Computed values

DFT-PBEsol predicts that Ag2Ta (Immm) has a bulk modulus of 168 GPa.

DFT-r2SCAN gives InPt2 (I4/mmm) (at 15 GPa) a density of 17.86 g/cm³, a mean distance to the nearest neighbour of 2.747 Å and a shortest distance from Pt to another atom of 2.747 Å.

DFT-r2SCAN predicts that Ti2InAl (P4/mmm) (-1.6% biaxial strain in the (100) plane) has a density of states within about 0.2 eV of the Fermi level of 0.754 states/eV per atom, a mean Fermi velocity of 3.311 10⁵ m/s, an energy relative to the unstrained cell of 7.104 meV/atom and a mean in-plane stress, positive in tension of -3.986 GPa.

MS2 gives Ga2LaSi2 (P-3m1) a formation energy of -0.31 eV per atom.